| Formula | System | Functional | Remark | Result |
|---|---|---|---|---|
| initially bare rutile GeO2(110), after replacing 8.4 O per nm² by 2 F each | 1.07 nm² cell | r2SCAN+rVV10 | from a provisional projection; sensitive to the slab's thickness | avg. ICOHP (Ge–O back bonds, intact), before modification, surface Ge binding 1 added F -5.66 eV; ICOHP_avg,after of retained Ge–O back bonds for surface Ge coordinated by 1 added F -5.81 eV |
| initially bare α-Al2O3(1-102), after replacing 6.6 O per nm² by S | surface area of 1.22 nm² per cell | r2SCAN+rVV10 | a rebuilt layer, which a real surface needn't reach; from a provisional projection | ⟨ICOHP⟩ of intact Al–O back bonds before modification (lifted surface Al bearing 3 added S) -3.81 eV; mean ICOHP after surface treatment for the intact aluminum–oxygen back bonds of a lifted surface Al attached to 3 added S -3.97 eV |
| initially bare anatase TiO2(001), after adsorbing 0.8 HBr per nm² | 1.28 nm² cell | r2SCAN+rVV10 | a rebuilt layer, which a real surface needn't reach; from a provisional projection; the starting surface has a lower form | avg. ICOHP (Ti–O back bonds, intact), before modification, surface Ti binding 1 added Br -4.56 eV; ICOHP_avg,after of retained Ti–O back bonds for surface Ti coordinated by 1 added Br -5.51 eV |